DFT results

At the PET-OMat-S (machine-learned potential) level, Ru3CoNiAl5 intermetallic (space group P4mm) shows a volume of 12.9 Å³ per atom.

According to DFT-PBEsol, As1 In8 P3 Sb2 (space group Pm) has a volume of 23.8 Å³ per atom.

According to DFT-PBEsol, RuCu3Al8 intermetallic (space group C222) (+2.4% biaxial strain parallel to (010)) has a volume of 15.2 Å³ per atom.

According to PET-OMAD-S (machine-learned potential), Zr2Ta4Mo2Si3Ge (space group C2) has a volume of 16.3 Å³ per atom.

According to r2SCAN+D3(BJ)-ATM, vanadium telluride (V3Te) (space group I-42m) has a volume of 15.4 Å³ per atom.

At the WC level, iron silicide (Fe5Si) (space group P-3m1) shows a volume of 10.7 Å³ per atom.

At the PBEsol+D3(BJ) level, ordered MgSb0.5As1.5 (space group Cmc2_1) shows a volume of 26.9 Å³ per atom.

At the DFT-r2SCAN level, Hf2TiVO8 (space group Pmmm) shows a volume of 11.3 Å³ per atom.